Computed values

1. bare W(110) vs. amorphous Si3N4 (4.3 nm⁻² NH2, 4.3 nm⁻² NH), initial uptake of tetraisopropoxohafnium after the inhibitor acetylacetone (enol) (100 Pa; a full layer wherever it stays), partial pressure of the precursor: 10 Pa: transition-state theory on r2SCAN+rVV10 (no better than guessing on published processes) (remark: this method missed its lab check on sticking probabilities; first steps on ideal surfaces, not a film's selectivity; one patch of a glass that a learned potential made; the slab has a lower form; this approach missed its lab check on selectivity; uptake on W(110) may be too high) log10 of the uptake rate on W(110) over that on Si3N4 (150 °C) -24.1, log10 of the uptake rate on W(110) over that on Si3N4 (250 °C) -21.4, log10 of the uptake rate on W(110) over that on Si3N4 (350 °C) -19.1